{"formula": "Pca2₁ HfO2 with Mg on 3.12% and Nb on 6.25% of the cation sites", "case": "stress-free, one quasi-random Hf29Nb2MgO64 cell, uniform polarization reversal with the polar and spacer layers swapping roles", "xc": "DFT-PBEsol", "remark": "the same calculation in r2SCAN+rVV10 missed its lab check; another path to the same state is lower; real films switch at far lower fields", "intrinsic coercive field from the maximum slope of the switching path, forward [MV/cm]": 14.4, "Ec,int from the path's maximum slope, backward direction [MV/cm]": 14.4}
{"formula": "transition state of the gas-phase oxidative addition Ir(Me-amd)(CO)2 + N2H4 → Ir(Me-amd)(NH2)2(CO)2", "case": "singlet path; Me-amd: N,N'-dimethylacetamidinate", "xc": "ωB97X-D3(BJ)", "remark": "spin-contaminated", "N–N distance of the bond being broken [Å]": 2.01, "Mayer bond-order index for the dissociating N-N bond": 0.59, "iridium–nitrogen distance in the shorter forming bond [Å]": 2.00, "Mayer bond order of the shorter incipient Ir-N bond": 0.79, "Ir···N distance, longer forming bond [Å]": 2.23, "Mayer bond order of the longer forming Ir–N bond": 0.49}
{"formula": "alpha-quartz SiO2", "sg": "P3221", "case": "Al on Si's site next to Ga on Si's site, charge -1, spin 1/2, about C1 symmetry, nucleus: Si with 4 O at 1.58 to 1.62 Å, 3.4 Å from the atom with the most spin", "xc": "r²SCAN on HSE06 geometries", "atomic spin population (Voronoi partitioning) [electrons]": 0.000}
{"formula": "reaction RuCp2* → Ru(cyclo[CCHCHCHCH])(Cp)* + H* on Al-terminated RuAl(100) precovered with 16.1 H per nm²", "case": "1.61 nm² cell", "xc": "r²SCAN+rVV10//rev-vdW-DF2", "remark": "the same calculation in rev-vdW-DF2 missed its lab check on clean surfaces' barriers; the barrier may be too high, as the path starts above the reactants' lowest state; the barrier may be too low, as DFT didn't follow the whole path", "forward activation barrier from the adsorbed reactant [eV]": 0.70}